{"formula": "Hg7Na", "sg": "Fm-3m", "xc": "linear response in PBEsol", "remark": "relaxed again to a volume 9% smaller than its try's", "λ_ep": 1.27}
{"formula": "CaZn5", "sg": "P6/mmm", "xc": "linear response in r²SCAN", "λ_ep": 0.44}
{"formula": "Rh5Ru4", "sg": "I4/mmm", "xc": "linear response in r²SCAN", "λ_ep": 0.46}
{"formula": "MnP-type palladium monosilicide", "sg": "Pnma", "xc": "linear response in r²SCAN", "λ_ep": 0.36}
{"formula": "Sc8Se3S4", "sg": "C2/m", "xc": "linear response in r²SCAN", "λ_ep": 0.40}
{"formula": "Ga12Mo", "sg": "Im-3m", "xc": "linear response in r²SCAN", "λ_ep": 0.21}
{"formula": "AlB2-type scandium diboride", "xc": "linear response in PBEsol", "λ_ep": 0.30}
{"formula": "orthorhombic CaNbO3", "xc": "linear response in r²SCAN", "λ_ep": 0.35}
{"formula": "Ba3GaGe3", "sg": "Imm2", "xc": "linear response in r²SCAN", "λ_ep": 0.68}
{"formula": "B4TcV3", "sg": "Pmm2", "xc": "linear response in r²SCAN", "λ_ep": 0.39}
{"formula": "Y2Pt3Ge5", "sg": "Cmc21", "xc": "linear response in r²SCAN", "λ_ep": 0.47}
{"formula": "Cl3P2Y4", "sg": "P-3m1", "xc": "linear response in PBEsol", "λ_ep": 0.46}
{"formula": "C40 TaSi2", "sg": "P6222", "xc": "linear response in r²SCAN", "λ_ep": 0.38}
{"formula": "Cu2GaZr", "sg": "P6_3/mmc", "xc": "linear response in r²SCAN", "λ_ep": 0.44}
{"formula": "S4Sc3", "sg": "Cmmm", "xc": "linear response in r²SCAN", "λ_ep": 0.23}
{"formula": "As2CaTi", "sg": "R-3m", "xc": "linear response in r²SCAN", "λ_ep": 0.23}
{"formula": "GaNbPt6", "sg": "Fm-3m", "xc": "linear response in r²SCAN", "λ_ep": 0.23}
{"formula": "Er3Ga4Ni2", "sg": "C2/m", "xc": "linear response in PBEsol", "λ_ep": 0.62}
{"formula": "YMgCu4", "sg": "F-43m", "xc": "linear response in r²SCAN", "λ_ep": 0.25}
{"formula": "N6Sc8Zr", "sg": "R-3", "xc": "linear response in r²SCAN", "λ_ep": 0.25}
{"formula": "C5Nb5Ti", "sg": "C2/m", "xc": "linear response in r²SCAN", "λ_ep": 0.48}
{"formula": "TiMo2B2", "sg": "P4/mbm", "xc": "linear response in r²SCAN", "λ_ep": 0.184}
{"formula": "Al3RuSc4", "sg": "Im-3m", "case": "spin-orbit: if heavy", "xc": "linear response in r²SCAN", "λ_ep": 0.96}
{"formula": "Sc2AgSi2", "sg": "P4/mbm", "xc": "linear response in r²SCAN", "λ_ep": 0.41}
{"formula": "GeN3Ti4", "sg": "P6_3/mmc", "xc": "linear response in r²SCAN", "λ_ep": 0.55}
{"formula": "Hf2N2Ti", "sg": "R-3m", "xc": "linear response in r²SCAN", "λ_ep": 0.33}
{"formula": "Te3Zr2", "sg": "R-3", "xc": "linear response in PBEsol", "λ_ep": 0.47}
{"formula": "Cu5In", "sg": "P-62m", "xc": "linear response in r²SCAN", "λ_ep": 0.25}
{"formula": "AgMg2Sc2", "sg": "I4/mmm", "xc": "linear response in r²SCAN", "λ_ep": 0.39}
{"formula": "AlC4Ti3", "sg": "Pm-3m", "xc": "linear response in r²SCAN", "λ_ep": 0.42}
{"formula": "HfCu4Cd", "sg": "F-43m", "xc": "linear response in r²SCAN", "λ_ep": 0.07}
{"formula": "NO2Sc3", "sg": "Immm", "xc": "linear response in r²SCAN", "λ_ep": 0.424}